Simulation summary

iridium oxide (IrO2) (space group P42/mnm), rutile-type structure, shear on (110) along [001], other stresses relaxed by DFT (r2SCAN) (remark: past the first instability in r2SCAN) -> stiffness of the softest long-wavelength acoustic wave (at 31.5% shear strain) -37.1 GPa